First-principles data

## NaLi5Br6 (C2/m, No. 12)
r2SCAN meta-GGA results
E_above_hull: 14 meV/atom
cohesive energy of the solid: 3.15 eV atom⁻¹
ρ: 3.44 g/cc

## HfTiInC (P-6m2)
r2SCAN meta-GGA results
band center ε_5p − E_F of occupied In states: -2.66 eV
carbon 2p occupation number per atom: 3.3
band center ε_2p − E_F of occupied C states: -3.53 eV

## MnInCr4Se8 (F-43m)
r2SCAN meta-GGA results
bare plasma frequency ω_pl: 1.61 eV
r.m.s. Fermi speed: 2.28 ×10⁵ m/s
bulk resistivity × electron mean free path: 50.0 ×10⁻¹⁶ Ω m²
charge-current spin polarization P_j: 41 %

## C15H17N3O2S (P-1, No. 2)
r2SCAN+rVV10 results
nitrogen 2p occupation number per atom: 2.9
nitrogen 2p band centre (filled states only, valence band top at zero): -6.95 eV
sulfur 3p occupation number per atom: 4.4
sulfur 3p band centre (filled states only, valence band top at zero): -1.56 eV

## Pa4PSe2S (P2/m, No. 10)
r2SCAN meta-GGA results
calculated electronic band gap E_g with SOC included: 0.00 eV

## Sc3Zn (Imma, No. 74)
r2SCAN meta-GGA results
formation energy: -0.16 eV atom⁻¹

## HgAlCl4 (P-1)
HSE06 hybrid DFT results
calculated E_gap: 3.84 eV

## LiMnBr4 (P2/m, No. 10)
HSE06 hybrid DFT results
largest magnitude of the magnetisation integrated over one Mn-centred atomic sphere: 4.00 μB